DFT results

[DFT-HSE06] aluminum arsenide, pair made of Te incorporated on the As sublattice and an interstitial H atom, in its lowest form at each charge (remark: not checked against measurements): diagonal component of the isotropic elastic dipole tensor, P11 = P22 = P33 (charge state 0, positive for lattice expansion) = 5.6 eV